First-principles data

Calculations on zinc-site magnesium (Mg(Zn)) in InGaZnO4 [P2/m] (ordered alloy structure) with DFT-HSE06 yield a total spin moment for q = 0 of 0 Bohr magnetons.
Calculations on tellurium-site nitrogen (N(Te)) in AgGaTeSe [Cc] with r²SCAN+rVV10 with HSE06 band edges yield a (−1/0) acceptor level above the valence band of 0.03 eV and a (−1/0) acceptor level below the conduction band of 1.26 eV.